First-principles data

When Cs2I6SbTl (space group C2/m) is calculated with HSE06, the calculated smallest direct gap is 1.56 eV.
We ran PBE on Ag2Se (space group P63/mmc) and found that its calculated smallest direct gap is 1.98 eV. Measurements on Ag2Se (P212121) find a band gap of 0.07 eV (approximate).
When B3BeSi4U2 (space group Pmm2) is calculated with r2SCAN, the magnetization M is 0.00 Bohr magnetons per atom.
When an AlNaSi(001) slab (space group P4/nmm) is calculated with PBE, the surface energy σ is 0.24 J m⁻².